Calculated properties

Formula & System & Functional & Remark & Result \\
\hline
the reaction cyclo[C(CH3)CH(O)CHCHCH]* → cyclo[C(CH3)CH(O)CHCCH]* + H* on Ir(100) & - & rev-vdW-DF2 & not checked against measurements & ΔrE for separately adsorbed species 0.26 eV \\
SiO₂(101) (α-cristobalite, 4.9 single silanols/nm²) & reaction O-Pd(acac)* + N2H4 → O-Pd(NHNH2)* + Hacac (co-reactant's ligand exchange; following O-H* + Pd(acac)2 → O-Pd(acac)* + Hacac; the grafted Pd is bonded to one O and one OH of the surface), 1.63 nm² cell & HSE06-D3(BJ)//r2SCAN+rVV10 & not checked against measurements & reaction energy from separated reactants to separated products at the most favorable site found 0.23 eV; reaction energy from isolated reactants to adsorbed products (before desorption) -0.11 eV \\
As₂Se₃ in the amorphous state & reaction As-As + H2 → As-H + H-As of one molecule with one As-As bond, at one 2.54 Å bond picked for a low product, with the attacked As bonded to 2 Se and 1 As, and the leaving As to 2 Se and 1 As at angles of 84° and 114° to the bond & r2SCAN+rVV10 & this method missed its lab check on reaction energies; a learned potential made the glass & energy of the product minus that of the free molecule plus the empty glass 0.15 eV \\
elementary step cyclo[C(CH₂)CCCHCH]* → cyclo[C(CH)CCCHCH]* + H* on D0₂₃-type ZrAl₃(110) with Al termination & - & RPBE//rev-vdW-DF2 & not checked against measurements & ΔrE for separately adsorbed species 0.34 eV \\
reaction HfHCp(NH)Cl* → HfH(NH)Cl* + (Cp)* on Hf/N-terminated HfN(100) & - & RPBE//rev-vdW-DF2 & this method puts whole depositions too far uphill & ΔrE for separately adsorbed species 0.74 eV \\
GeSe₂ in the amorphous state & reaction Se-Se + HBr → Se-Br + H-Se of one molecule with one Se-Se bond, at one 2.34 Å bond picked as typical, with the attacked Se bonded to 1 Se and 1 Ge, and the leaving Se to 1 Se and 1 Ge at an angle of 102° to the bond & PBE0-D3(BJ) on r2SCAN+rVV10 geometries & the same calculation in r2SCAN+rVV10 missed its lab check on reaction energies; a learned potential made the glass; the attacked bond doesn't fully break & energy of the product minus that of the free molecule plus the empty glass 0.32 eV \\
the reaction H2* → 2 H* on Al-terminated RuAl(100) precovered with 20.5 H per nm² & 1.07 nm² cell & RPBE//rev-vdW-DF2 & not checked against measurements & ΔrE for separately adsorbed species 0.22 eV \\
GeS₂ in the amorphous state & reaction S-S + H2O → S-OH + H-S of one molecule with one S-S bond, at one 2.02 Å bond picked as typical, with the attacked S bonded to 1 S and 1 Ge, and the leaving S to 1 S and 1 Ge at an angle of 105° to the bond & r2SCAN on r2SCAN+rVV10 geometries & the same calculation in r2SCAN+rVV10 missed its lab check on reaction energies; a learned potential made the glass & energy of the product minus that of the free molecule plus the empty glass 0.83 eV \\
Ta₂O₅ in the amorphous state & reaction Ta-O + H2S → Ta-SH + H-O of one molecule with one Ta-O bond, at one 1.9 Å bond picked as typical, with the attacked Ta bonded to 6 O, and the leaving O to 2 Ta at an angle of 141° to the bond & rev-vdW-DF2 on r2SCAN+rVV10 geometries & the same calculation in r2SCAN+rVV10 missed its lab check on reaction energies; a learned potential made the glass; other bonds change too; the search is unsure in glasses with a metal; the attacked bond doesn't fully break & energy of the product minus that of the free molecule plus the empty glass 1.70 eV \\
La₂Si₂O₇ in the amorphous state & reaction Si-O + HCl → Si-Cl + H-O of one molecule with one Si-O bond, at one 1.6 Å bond picked for a low transition state, with the attacked Si bonded to 4 O, and the leaving O to 1 Si and 2 La at angles of 95° and 116° to the bond & r2SCAN+rVV10 & this method missed its lab check on reaction energies; a learned potential made the glass; other bonds change too; the search is unsure in glasses with a metal; the molecule falls apart with no barrier; the attacked bond doesn't fully break & energy of the product minus that of the free molecule plus the empty glass 0.32 eV \\
decomposition of surface Rh(acac)(CO) to Rh(acac)* and adsorbed CO on Rh(100) & acac: acetylacetonate & RPBE//rev-vdW-DF2 & this method puts whole depositions too far uphill & ΔrE for separately adsorbed species 0.18 eV \\
otherwise clean pseudomorphic Si₀.₅Ge₀.₅(001)-2×1 on Si (−2.0% in-plane strain) & reaction SnH2* → SnH* + H* (decomposition of an adsorbed fragment; the group's H moves to a surface Ge atom that is bonded to its site) bridging neighbouring atoms of two dimers in one row (Si and Si), 2.36 nm² cell & r2SCAN+rVV10 & not checked against measurements; one random arrangement of the alloy & ΔE to the best-site product found -0.59 eV \\
loss of one O atom from adsorbed CH₂CCH₂O to the Co(0001) surface, leaving CH₂CCH₂* and O* & - & RPBE//rev-vdW-DF2 & not checked against measurements; the program warned about an electronic state & ΔrE for separately adsorbed species -0.55 eV \\
AlOF (amorphous) & ligand transfer F* + Zn(C2H5)2 → C2H5* + ZnF(C2H5), which hands C2H5 to a top Al atom (originally bonded to 4 F and 2 O), 1.39 nm² cell & rev-vdW-DF2//r2SCAN+rVV10 & not checked against measurements; one site of one small amorphous model; the ligand ends on another atom; the starting site has a lower form & overall reaction energy, separated reactants to separated products 1.10 eV; product desorption energy 0.81 eV \\
bare Pt(111) facet & reaction NH2* → NH* + H* (ligand's decomposition on a metal; following NH3 → NH2* + H), 1.07 nm² cell & rev-vdW-DF2//r2SCAN+rVV10 & not checked against measurements; its electronic state is in doubt & reaction energy (negative = exothermic) 0.23 eV; ΔE to the best-site product found 0.00 eV \\
reaction Al(hfac)I* → Al(hfac)* + I* on Al/Cu-terminated η2-CuAl(001) (axes b < c < a) & hfac: hexafluoroacetylacetonate & optB88-vdW//rev-vdW-DF2 & this method puts whole depositions too far uphill & ΔrE for separately adsorbed species 0.33 eV \\
decomposition of SiBr₂Cl* into SiBr₂* and Cl* over the Mo/Si-terminated (110) facet of MoSi₂ in its tetragonal phase & - & optB88-vdW//rev-vdW-DF2 & not checked against measurements & ΔrE for separately adsorbed species -0.31 eV \\
Si(111) covered by 1 ML H (one per top Si atom) & etch step (*Si)SiI3 + I(g) → *Si• + SiI4(g) (I• breaking the last Si-Si back bond; once the site has reacted with 2 HI), 1.15 nm² cell & RPBE//r2SCAN+rVV10 & not checked against measurements; other bonds change too; the path was followed in a higher electronic state; without the halogen atom's spin-orbit coupling & reaction energy from the separated reactants to the adsorbed products, before desorption -2.21 eV \\
elementary step AlH₃I* → AlH₃* + I* on the Al/Cu-terminated θ-CuAl₂(101) surface & - & optB88-vdW//rev-vdW-DF2 & this method puts whole depositions too far uphill & ΔrE for separately adsorbed species -0.34 eV \\
hydroxylated rutile SnO2(110), with 4.7 terminal OH and 4.7 bridging OH per nm² & reaction O-H* + SnEt4 → O-SnEt3* + C2H6 (first ligand exchange), 1.29 nm² cell & rev-vdW-DF2//r2SCAN+rVV10 & not checked against measurements; other bonds change too; sensitive to the slab's thickness & reaction energy ΔE, separated reactants → separated products -1.14 eV; reaction energy from separated reactants to adsorbed products, before desorption -1.34 eV; desorption energy of the gaseous product 0.20 eV \\
reaction MoCl* → Mo* + Cl* on Si-terminated Mo₃Si(110) precovered with 5.9 Si per nm² & 1.35 nm² cell & RPBE//rev-vdW-DF2 & this method puts whole depositions too far uphill; the surface itself rearranges; the products may have a lower form, or attract & ΔrE for separately adsorbed species 0.54 eV \\
the reaction CH2NH2* → CHNH2* + H* on Ni/Si-terminated NiSi(010) (axes b < a < c) & - & RPBE//rev-vdW-DF2 & not checked against measurements & ΔrE for separately adsorbed species 0.34 eV \\
reaction Sc(Me-amd)Cp2* → ScCp2* + Me-amd* on Sc/Si-terminated ScSi(010) (axes c < a < b) & Me-amd: N,N'-dimethylacetamidinate & rev-vdW-DF2 & this method puts whole depositions too far uphill; an adsorbate's ring lies on the surface, and has nearly left its metal & ΔrE for separately adsorbed species -0.17 eV \\
the reaction HCOOH* → COOH* + H* on Mo(110) precovered with 6.2 O per nm² & 1.12 nm² cell & RPBE//rev-vdW-DF2 & not checked against measurements & ΔrE for separately adsorbed species -0.51 eV \\
hydrogenated amorphous SiC with 42 atomic percent hydrogen (simulated as Si₄₀C₄₄H₆₀) & reaction Si-Si + HBr → Si-Br + H-Si of one molecule with one Si-Si bond, at one 2.39 Å bond picked as typical, with the attacked Si bonded to 1 H, 2 C and 1 Si, and the leaving Si to 2 C and 2 Si at angles of 95°, 115° and 130° to the bond & r2SCAN on r2SCAN+rVV10 geometries & the same calculation in r2SCAN+rVV10 missed its lab check on reaction energies; the glass is a bond-switching model & energy of the product minus that of the free molecule plus the empty glass 1.49 eV \\
the reaction Al(CH3CH(CH2)CH3)2(iPr-amd)* → Al(CH3CH(CH2)CH3)(iPr-amd)* + CH3CH(CH2)CH3* on Al-terminated NiAl(100) & iPr-amd: N,N'-diisopropylacetamidinate & rev-vdW-DF2 & this method puts whole depositions too far uphill & ΔrE for separately adsorbed species -1.29 eV \\
H₂O* → OH* + H* on Si-terminated IrSi(011) (b < a < c) with 15.3 Si nm⁻² preadsorbed & 1.57 nm² cell & r2SCAN+rVV10//rev-vdW-DF2 & not checked against measurements; the surface itself rearranges; the layer is metastable & ΔrE for separately adsorbed species -1.99 eV \\
SiH₂Cl₂* dissociation into SiHCl₂* and H* on Si-terminated NiSi₂(111) with 15.6 preadsorbed Ni atoms per nm² & 1.15 nm² cell & optB88-vdW//rev-vdW-DF2 & not checked against measurements; an adsorbed state may be short-lived; it may split as it lands & ΔrE for separately adsorbed species 0.23 eV \\
splitting of Zr(CH₃)₂* into Zr(CH₃)* and CH₃* on the silicon-terminated (021) face of ZrSi₂ (c the shortest axis, b the longest) & - & optB88-vdW//rev-vdW-DF2 & this method puts whole depositions too far uphill & ΔrE for separately adsorbed species -0.69 eV \\
(1̄11) surface of monoclinic HfO₂, hydroxylated with 2.3 terminal and 2.3 bridging OH plus 2.3 H₂O per nm² & reaction O-H* + MoO2Cl2 → O-MoO2Cl* + HCl (first ligand exchange), 1.31 nm² cell & rev-vdW-DF2//r2SCAN+rVV10 & not checked against measurements; other bonds change too & overall reaction energy ΔE (isolated reactants → isolated products) -1.11 eV; reaction energy from isolated reactants to adsorbed products (before desorption) -1.58 eV; desorption energy of the gas-phase product 0.47 eV \\
organosilicate glass (SiCOH) with CH3/Si = 1 (Si₂₂C₂₂O₃₃H₆₆ model) & reaction Si-CH3 + CH3OH → Si-OCH3 + CH4 of one molecule with one Si-CH3 bond, at one 1.85 Å bond picked for a low product, with the attacked Si bonded to 3 O and 1 C, and the leaving C to 3 H and 1 Si at angles of 111°, 111° and 112° to the bond & r2SCAN on r2SCAN+rVV10 geometries & the same calculation in r2SCAN+rVV10 missed its lab check on reaction energies; the glass is a bond-switching model & E(reacted glass) + E(gas-phase by-product) − E(pristine glass) − E(gas-phase reactant) -1.32 eV \\
reaction Ni(CH2CHCH)(Cp)* → Ni(Cp)* + CH2CHCH* on Al-terminated Ni2Al3(10-11) & - & r2SCAN+rVV10//rev-vdW-DF2 & this method puts whole depositions too far uphill & ΔrE for separately adsorbed species -1.22 eV \\